Simulation summary

HSEsol predicts that BaCuGaGe2 (I-4m2) (on the lattice of BaAgGaGe2) has a DOS within ~0.2 eV of E_F of 0.249 states/eV per atom. OFR2 gives RbBaBO3 (C2/m) a mean atomic volume of 16.2 Å3/atom.